With r²SCAN+rVV10, we obtain for polar o-HfO$_{2}$ co-doped on the cation sublattice with Ba (6.25%) and Mo (6.25%) (relaxed lattice parameters and positions (zero stress), one Hf$_{28}$Ba$_{2}$Mo$_{2}$O$_{64}$ SQS, no configurational averaging) (remark: not checked against measurements; uncertain, as one strain is very soft) a VRH bulk modulus of 166 GPa and a G$_{H}$ of 91 GPa.
With r²SCAN+rVV10, we obtain for monoclinic P21/c Hf$_{0.5}$Zr$_{0.5}$O$_{2}$ with 12.5% of the cation sites substituted by V and 3.12% left vacant for charge compensation (relaxed lattice parameters and positions (zero stress), one Zr$_{14}$Hf$_{13}$V$_{4}$O$_{64}$ SQS, no configurational averaging) (remark: not checked against measurements) a VRH bulk modulus of 188 GPa and a G$_{H}$ of 81 GPa.
Calculations on polar o-Hf$_{0.5}$Zr$_{0.5}$O$_{2}$ co-doped on the cation sublattice with In (12.5%) and Nb (12.5%) (relaxed lattice parameters and positions (zero stress), one Hf$_{12}$Zr$_{12}$In$_{4}$Nb$_{4}$O$_{64}$ SQS, no configurational averaging) with r²SCAN+rVV10 (remark: not checked against measurements) yield a VRH bulk modulus of 193 GPa and a G$_{H}$ of 105 GPa.
Calculations on polar o-HfO$_{2}$ co-doped on the cation sublattice with Ga (12.5%) and Ta (12.5%) (relaxed lattice parameters and positions (zero stress), one Hf$_{24}$Ga$_{4}$Ta$_{4}$O$_{64}$ SQS, no configurational averaging) with LDA (remark: not checked against measurements; uncertain, as one strain is very soft) yield a VRH bulk modulus of 201 GPa and a G$_{H}$ of 103 GPa.
Calculations on polar orthorhombic (Pca21) ZrO2 with La on 3.12% of the cation sites, Gd on 3.12% of the cation sites and compensating vacancies on 1.56% of the O sites (stress-free, one quasi-random Zr30LaGdO63 cell) with r²SCAN+rVV10 (remark: not checked against measurements) yield a VRH bulk modulus of 198 GPa and a G$_{H}$ of 100 GPa.
Calculations on polar o-ZrO$_{2}$ co-doped on the cation sublattice with La (6.25%) and W (3.12%) (relaxed lattice parameters and positions (zero stress), one Zr$_{29}$La$_{2}$WO$_{64}$ SQS, no configurational averaging) with r2SCAN (remark: not checked against measurements) yield a VRH bulk modulus of 172 GPa and a G$_{H}$ of 89 GPa.
With r²SCAN+rVV10, we obtain for lanthanum and tantalum co-doped ZrO$_{2}$, monoclinic P21/c polymorph, 3.12% and 3.12% of cation sites respectively (relaxed lattice parameters and positions (zero stress), one Zr$_{30}$LaTaO$_{64}$ SQS, no configurational averaging) (remark: not checked against measurements) a VRH bulk modulus of 159 GPa and a G$_{H}$ of 91 GPa.
Calculations on Hf$_{0.5}$Zr$_{0.5}$O$_{2}$ (polar orthorhombic Pca2₁) doped with Gd on 6.25% of the cation sublattice and charge-balanced by vacancies on 1.56% of O sites (relaxed lattice parameters and positions (zero stress), one Hf$_{15}$Zr$_{15}$Gd$_{2}$O$_{63}$ SQS, no configurational averaging) with LDA (remark: not checked against measurements) yield a VRH bulk modulus of 222 GPa and a G$_{H}$ of 104 GPa.
Calculations on aluminum and fluorine co-doped monoclinic HfO$_{2}$ (P21/c) with cation-site and anion-site dopant fractions of 12.5% and 6.25% respectively (relaxed lattice parameters and positions (zero stress), one Hf$_{28}$Al$_{4}$O$_{60}$F$_{4}$ SQS, no configurational averaging) with r²SCAN+rVV10 (remark: not checked against measurements) yield a VRH bulk modulus of 214 GPa and a G$_{H}$ of 92 GPa.
Calculations on polar orthorhombic (Pca21) Hf$_{0.5}$Zr$_{0.5}$O$_{2}$ with V on 12.5% of the cation sites and N on 6.25% of the anion sites (relaxed lattice parameters and positions (zero stress), one Hf$_{14}$Zr$_{14}$V$_{4}$O$_{60}$N$_{4}$ SQS, no configurational averaging) with HSE06 (remark: not checked against measurements; the polar phase is strongly distorted; uncertain, as one strain is very soft) yield a VRH bulk modulus of 153 GPa and a G$_{H}$ of 72 GPa.
With r²SCAN+rVV10, we obtain for ZrO$_{2}$ in the tetragonal P42/nmc structure with Ni replacing 3.12% of the cations, charge-balanced by vacancies on 1.56% of the O sites (relaxed lattice parameters and positions (zero stress), one Zr$_{31}$NiO$_{63}$ SQS, no configurational averaging) (remark: not checked against measurements) a VRH bulk modulus of 185 GPa and a G$_{H}$ of 67 GPa.
With r2SCAN, we obtain for polar orthorhombic (Pca21) HfO2 with Nb on 12.5% of the cation sites and N on 6.25% of the anion sites (stress-free, one quasi-random Hf28Nb4O60N4 cell) (remark: not checked against measurements) a VRH bulk modulus of 219 GPa and a G$_{H}$ of 116 GPa.
With r²SCAN+rVV10, we obtain for vacancy-compensated P21/c ZrO$_{2}$ with 12.5 cation% Y and 3.12% of the O sites empty (dopants filling adjacent cation layers in sequence, layer normal along c of the polar phase) (no external stress, supercell composition Zr$_{28}$Y$_{4}$O$_{62}$) (remark: not checked against measurements) a VRH bulk modulus of 185 GPa and a G$_{H}$ of 85 GPa.
With HSE06, we obtain for polar orthorhombic (Pca21) ZrO2 with Y on 6.25% of the cation sites, Gd on 6.25% of the cation sites and compensating vacancies on 3.12% of the O sites (stress-free, one quasi-random Zr28Y2Gd2O62 cell) (remark: not checked against measurements; a more distorted form of the stress-free polar phase is lower) a VRH bulk modulus of 200 GPa and a G$_{H}$ of 90 GPa.
Calculations on Hf$_{0.5}$Zr$_{0.5}$O$_{2}$ (polar orthorhombic Pca2₁) doped with Mg on 6.25% of the cation sublattice and charge-balanced by vacancies on 3.12% of O sites (relaxed lattice parameters and positions (zero stress), one Hf$_{15}$Zr$_{15}$Mg$_{2}$O$_{62}$ SQS, no configurational averaging) with r²SCAN+rVV10 (remark: not checked against measurements) yield a VRH bulk modulus of 210 GPa and a G$_{H}$ of 99 GPa.
With r²SCAN+rVV10, we obtain for aluminum and tantalum co-doped ZrO$_{2}$, monoclinic P21/c polymorph, 12.5% and 12.5% of cation sites respectively (relaxed lattice parameters and positions (zero stress), one Zr$_{24}$Al$_{4}$Ta$_{4}$O$_{64}$ SQS, no configurational averaging) (remark: not checked against measurements) a VRH bulk modulus of 203 GPa and a G$_{H}$ of 86 GPa.
Calculations on polar o-Hf$_{0.5}$Zr$_{0.5}$O$_{2}$ co-doped on the cation sublattice with La (3.12%) and Ta (3.12%) (relaxed lattice parameters and positions (zero stress), one Hf$_{15}$Zr$_{15}$LaTaO$_{64}$ SQS, no configurational averaging) with LDA (remark: not checked against measurements) yield a VRH bulk modulus of 225 GPa and a G$_{H}$ of 111 GPa.
With r2SCAN, we obtain for polar o-phase HfO$_{2}$ with Ce on 12.5% of cation sites, the dopants occupying neighbouring cation planes one after another, perpendicular to the Pca2_1 c axis (no external stress, supercell composition Hf$_{28}$Ce$_{4}$O$_{64}$) (remark: not checked against measurements) a VRH bulk modulus of 212 GPa and a G$_{H}$ of 106 GPa.
With r²SCAN+rVV10, we obtain for tetragonal P42/nmc Hf$_{0.25}$Zr$_{0.75}$O$_{2}$ (relaxed lattice parameters and positions (zero stress), one Zr$_{24}$Hf$_{8}$O$_{64}$ SQS, no configurational averaging) (remark: not checked against measurements) a VRH bulk modulus of 199 GPa and a G$_{H}$ of 77 GPa.
With r²SCAN+rVV10, we obtain for monoclinic HfO$_{2}$ (P21/c) with La on 6.25% of its metal sites, 1.56% of its O sites vacant as charge compensation and an extra 1.56% vacant without it (relaxed lattice parameters and positions (zero stress), one Hf$_{30}$La$_{2}$O$_{62}$ SQS, no configurational averaging) (remark: not checked against measurements) a VRH bulk modulus of 173 GPa and a G$_{H}$ of 95 GPa.
Calculations on ZrO$_{2}$ (polar orthorhombic Pca2₁) doped with Er on 18.8% of the cation sublattice and charge-balanced by vacancies on 4.69% of O sites (relaxed lattice parameters and positions (zero stress), one Zr$_{26}$Er$_{6}$O$_{61}$ SQS, no configurational averaging) with HSE06 (remark: not checked against measurements; the polar phase is strongly distorted; a more distorted form of the stress-free polar phase is lower) yield a VRH bulk modulus of 190 GPa and a G$_{H}$ of 82 GPa.
Calculations on orthorhombic Pca2_1 Hf$_{0.5}$Zr$_{0.5}$O$_{2}$ with Al and Y on 6.25% and 6.25% of the cation sites and compensating V_O on 3.12% of the O sites (relaxed lattice parameters and positions (zero stress), one Hf$_{14}$Zr$_{14}$Al$_{2}$Y$_{2}$O$_{62}$ SQS, no configurational averaging) with HSE06 (remark: not checked against measurements; uncertain, as one strain is very soft) yield a VRH bulk modulus of 197 GPa and a G$_{H}$ of 76 GPa.
Calculations on monoclinic (P21/c) Hf0.5Zr0.5O2 with Al on 12.5% of the cation sites and Nb on 12.5% of the cation sites (stress-free, one quasi-random Hf12Zr12Al4Nb4O64 cell) with r²SCAN+rVV10 (remark: not checked against measurements) yield a VRH bulk modulus of 200 GPa and a G$_{H}$ of 87 GPa.
With r²SCAN+rVV10, we obtain for Zn+Mo co-substituted ZrO$_{2}$ with the tetragonal P42/nmc structure (cation-site fractions: 3.12% Zn, 3.12% Mo) (relaxed lattice parameters and positions (zero stress), one Zr$_{30}$ZnMoO$_{64}$ SQS, no configurational averaging) (remark: not checked against measurements) a VRH bulk modulus of 189 GPa and a G$_{H}$ of 64 GPa.
With LDA, we obtain for HfO$_{2}$ (polar orthorhombic Pca2₁) doped with Sc on 18.8% of the cation sublattice and charge-balanced by vacancies on 4.69% of O sites (relaxed lattice parameters and positions (zero stress), one Hf$_{26}$Sc$_{6}$O$_{61}$ SQS, no configurational averaging) (remark: not checked against measurements; the polar phase is strongly distorted; a more distorted form of the stress-free polar phase is lower) a VRH bulk modulus of 196 GPa and a G$_{H}$ of 85 GPa.
With r²SCAN+rVV10, we obtain for polar o-ZrO$_{2}$ co-doped on the cation sublattice with Sc (6.25%) and Mo (3.12%) (relaxed lattice parameters and positions (zero stress), one Zr$_{29}$Sc$_{2}$MoO$_{64}$ SQS, no configurational averaging) (remark: not checked against measurements) a VRH bulk modulus of 195 GPa and a G$_{H}$ of 105 GPa.
With r²SCAN+rVV10, we obtain for polar orthorhombic (Pca21) Hf0.5Zr0.5O2 with Y on 3.12% of the cation sites, Ga on 3.12% of the cation sites and compensating vacancies on 1.56% of the O sites (stress-free, one quasi-random Hf15Zr15YGaO63 cell) (remark: not checked against measurements) a VRH bulk modulus of 214 GPa and a G$_{H}$ of 102 GPa.
With r²SCAN+rVV10, we obtain for monoclinic (P21/c) HfO2 with Si on 6.25% of the cation sites and Ce on 6.25% of the cation sites (stress-free, one quasi-random Hf28Si2Ce2O64 cell) (remark: not checked against measurements) a VRH bulk modulus of 189 GPa and a G$_{H}$ of 86 GPa.
Calculations on V-substituted orthorhombic Pca2_1 ZrO$_{2}$ (V on 12.5% of cation sites) compensated by vacancies on 3.12% of cation sites (relaxed lattice parameters and positions (zero stress), one Zr$_{27}$V$_{4}$O$_{64}$ SQS, no configurational averaging) with r2SCAN (remark: not checked against measurements; uncertain, as one strain is very soft) yield a VRH bulk modulus of 155 GPa and a G$_{H}$ of 71 GPa.